Calculated properties

Crystal & Symmetry & Case & Functional & Result \\
\hline
BiO₃V & R3c, No. 161 & - & PET-OMat-S (machine-learned potential) & Voigt–Reuss–Hill shear modulus 42.27 GPa; polycrystalline Young's modulus (Hill) 113.2 GPa; elastic tensor component C11 210.5 GPa; elastic tensor component C12 129.3 GPa; elastic tensor component C13 69.80 GPa; elastic tensor component C33 143.2 GPa \\
SrMnSb & P4/nmm & at 4.5 GPa & r2SCAN meta-GGA & S-wave velocity of the polycrystalline material 2.425 km/s; Debye temperature derived from elastic moduli 273.9 K \\